{"compound": "wurtzite ZnO", "space_group": "P63mc", "system": "N on O's site next to a vacancy of Zn, charge 0, spin 1/2, about C1 symmetry, nucleus: Zn with 3 O at 1.96 to 1.99 Å and 1 N at 1.99 Å, 1.99 Å from the atom with the most spin", "method": "r²SCAN on HSE06 geometries", "remark": "this charge is never the stable one; the isotropic part lacks core polarization", "a_iso(⁶⁷Zn) [MHz]": -17.9, "⁶⁷Zn anisotropic hyperfine constant b (A∥ = a + 2b) [MHz]": 2.62}
{"compound": "indium gallium zinc oxide", "space_group": "P2/m", "system": "Mn_Ga, Ga and Zn ordered in rows, charge +2, spin 1, about Cs symmetry, nucleus: Zn with 4 O at 1.95 to 2.12 Å, 3.38 Å from the atom with the most spin, mean of 2 alike", "method": "DD-PBE0 on HSE06 geometries", "remark": "the isotropic part lacks core polarization", "a_iso(⁶⁷Zn) [MHz]": 2.68, "⁶⁷Zn anisotropic hyperfine constant b (A∥ = a + 2b) [MHz]": -0.24}